Computed values

GGA-PBEsol predicts that a neutral O vacancy (site 2 of 4) in tetragonal LiNaI₆O₁₆ [P4̄] (24-atom cell) has a calculated largest spacing between adjacent energy levels near the Fermi level of 1.668 eV and a calculated energy gap between occupied and unoccupied states of 1.668 eV.